We ran r²SCAN+D3(BJ)-ATM on tetragonal Bi3O2S3 [I4/mmm] ([100] axis strained by +3%, remaining dimensions unchanged) and found that its energy relative to the unstrained cell is 8.211 meV/atom and its uniaxial stress, positive in tension is 4.151 GPa.
When orthorhombic ordered In0.5Ga0.5P0.5Sb0.5 [Pmm2] (biaxial ε_∥ = +3%, (100) plane) is calculated with PET-OMat-S (machine-learned potential), the energy relative to the unstrained cell is 14.24 meV/atom and the mean in-plane stress, positive in tension is 2.572 GPa.
When AlGaN2 [R3m] (+1.6% biaxial strain in the (0001) plane, other dimensions held) is calculated with vdW-DF-C09, the energy relative to the unstrained cell is 8.069 meV/atom and the mean in-plane stress, positive in tension is 7.045 GPa.
We ran vdW-DF-cx on monoclinic Mg2N2Ni [C2/m] (biaxial ε_∥ = +3%, (001) plane) (remark: doubtful: it relaxed to a cell whose proportions differ from the given one's by over 8%) and found that its energy relative to the unstrained cell is 15.62 meV/atom and its mean in-plane stress, positive in tension is 6.720 GPa.
When wurtzite zinc oxide (+2% strain applied along the [11-20] axis) is calculated with Tersoff (force field), the energy relative to the unstrained cell is 0.890 meV/atom and the uniaxial stress, positive in tension is 0.768 GPa.
We ran SOGGA on sphalerite zinc selenide (+3% strain applied along the [001] axis) and found that its energy relative to the unstrained cell is 3.067 meV/atom and its uniaxial stress, positive in tension is 1.546 GPa.
When orthorhombic As4PdSr3 [Immm] (biaxial ε_∥ = +2.4%, (001) plane) is calculated with HSE06 hybrid DFT, the energy relative to the unstrained cell is 8.993 meV/atom and the mean in-plane stress, positive in tension is 2.154 GPa.
We ran r2SCAN meta-GGA on KRhSe2 [R3m] (+1.5% biaxial strain in the (0001) plane) and found that its energy relative to the unstrained cell is 4.215 meV/atom and its mean in-plane stress, positive in tension is 1.926 GPa.
When anatase titanium dioxide [I4_1/amd] (+1.5% strain applied along the [100] axis) is calculated with r2SCAN meta-GGA, the energy relative to the unstrained cell is 1.921 meV/atom and the uniaxial stress, positive in tension is 3.614 GPa.
We ran rMS-RPBEl on rhombohedral Ga5InSb6 [R3] (biaxial ε_∥ = +2%, (0001) plane) and found that its energy relative to the unstrained cell is 8.639 meV/atom and its mean in-plane stress, positive in tension is 2.001 GPa.
We ran OFR2 on tetragonal magnesium sulfate (MgSO4) [I-4] (-0.5% strain applied along the [001] axis) and found that its energy relative to the unstrained cell is 0.033 meV/atom and its uniaxial stress, positive in tension is -0.038 GPa.
We ran MEAM (force field) on cubic aluminum nitride [F-43m] (-2% strain applied along the [110] axis) and found that its energy relative to the unstrained cell is 2.765 meV/atom and its uniaxial stress, positive in tension is -4.410 GPa.
We ran HISS+SOC on trigonal Ga3In3P4Sb2 [P3m1] (under +4.5% shear between [11-20] and [1-100]) (remark: doubtful: the result may have an error that comes from the set-up or the analysis) and found that its energy relative to the unstrained cell is 7.864 meV/atom and its shear stress is 1.944 GPa.
When trigonal AcLi2NaP2 [P-3m1] (-4.5% (0001) biaxial strain, out-of-plane dimension fixed) is calculated with DFT (PBEsol), the energy relative to the unstrained cell is 38.23 meV/atom and the mean in-plane stress, positive in tension is -7.577 GPa.
When monoclinic ordered LiGaSe1.5Te0.5 [C2] (biaxial ε_∥ = +1%, (010) plane) is calculated with r2SCAN meta-GGA, the energy relative to the unstrained cell is 0.874 meV/atom and the mean in-plane stress, positive in tension is 0.553 GPa.
We ran DFT (PBEsol) on tetragonal Br4Cs4FrH [I4/m] (+1.5% strain applied along the [100] axis) and found that its energy relative to the unstrained cell is 0.521 meV/atom and its uniaxial stress, positive in tension is 0.250 GPa.
When Pb2ZrTiO6 [Cm] (-4.5% biaxial strain in the (010) plane) is calculated with optB88-vdW, the energy relative to the unstrained cell is 45.86 meV/atom and the mean in-plane stress, positive in tension is -12.39 GPa.
We ran r2SCAN meta-GGA on monoclinic BeBrCl3Cu2 [Cm] (biaxial ε_∥ = -1.6%, (010) plane) and found that its energy relative to the unstrained cell is 1.735 meV/atom and its mean in-plane stress, positive in tension is -0.833 GPa.
We ran SG4 on hexagonal LiPSr [P-6m2] (biaxial ε_∥ = +1.2%, (11-20) plane) and found that its energy relative to the unstrained cell is 1.860 meV/atom and its mean in-plane stress, positive in tension is 1.218 GPa.
We ran HSE06 hybrid DFT on δ-AuSn [P6_3/mmc] (+1% strain applied along the [11-20] axis) (remark: doubtful: differences from other cells or methods may come from unequal k-meshes, smearings or other settings) and found that its energy relative to the unstrained cell is 0.561 meV/atom and its uniaxial stress, positive in tension is 0.795 GPa.
When orthorhombic silver thiophosphate (Ag3PS4) [Pmn2_1] (biaxial ε_∥ = +0.5%, (100) plane) is calculated with PET-MAD-S 1.6 (machine-learned potential), the energy relative to the unstrained cell is 0.277 meV/atom and the mean in-plane stress, positive in tension is 0.410 GPa.
We ran PET-OMAD-S (machine-learned potential) on tetragonal CrFeV4 [P4/mmm] (biaxial ε_∥ = +1%, (001) plane) and found that its energy relative to the unstrained cell is 2.865 meV/atom and its mean in-plane stress, positive in tension is 3.783 GPa.
When monoclinic silicon (Si) [C2/m] (+2% strain applied along the [100] axis) is calculated with spline MEAM (force field), the energy relative to the unstrained cell is 2.635 meV/atom and the uniaxial stress, positive in tension is 2.156 GPa.
When tetragonal ordered Ga0.6In0.4Bi [I-4m2] (biaxial ε_∥ = +0.8%, (100) plane) is calculated with PET-OMat-S (machine-learned potential), the energy relative to the unstrained cell is 0.855 meV/atom and the mean in-plane stress, positive in tension is 0.466 GPa.
When RbLaSnBr6 [P312] (+2% biaxial strain in the (11-20) plane) is calculated with DFT (PBEsol), the energy relative to the unstrained cell is 0.899 meV/atom and the mean in-plane stress, positive in tension is 0.179 GPa.
When orthorhombic ordered Sc0.25In0.5Al0.25N [Cmmm] (-1% strain applied along the [001] axis) is calculated with DFT (PBEsol), the energy relative to the unstrained cell is 1.192 meV/atom and the uniaxial stress, positive in tension is -3.348 GPa.
When triclinic ordered Mg0.5Hg0.5SnAs1.5P0.5 [P1] (biaxial ε_∥ = +2.25%, (001) plane) is calculated with PET-OMat-S (machine-learned potential), the energy relative to the unstrained cell is 5.399 meV/atom and the mean in-plane stress, positive in tension is 1.319 GPa.
We ran r2SCAN meta-GGA on monoclinic Cd2HfO4 [C2/m] (biaxial ε_∥ = +2.25%, (001) plane) and found that its energy relative to the unstrained cell is 5.688 meV/atom and its mean in-plane stress, positive in tension is 2.841 GPa.
We ran DFT-LDA on MnAl5 [P-62m] (+1.5% biaxial strain in the (0001) plane) (remark: doubtful) and found that its energy relative to the unstrained cell is 5.375 meV/atom.
We ran r2SCAN meta-GGA on rhombohedral AlAsSeZn [R3m] (biaxial ε_∥ = -1.5%, (0001) plane) and found that its energy relative to the unstrained cell is 5.144 meV/atom and its mean in-plane stress, positive in tension is -2.413 GPa.
When tetragonal ordered Si0.125Ge0.875 [P-4m2] (-2% strain applied along the [110] axis) is calculated with Tersoff (force field), the energy relative to the unstrained cell is 3.203 meV/atom and the uniaxial stress, positive in tension is -2.278 GPa.
We ran DFT (PBEsol) on tetragonal MgZnZr [P4/nmm] (biaxial ε_∥ = +2.4%, (001) plane) (remark: doubtful) and found that its energy relative to the unstrained cell is 6.673 meV/atom.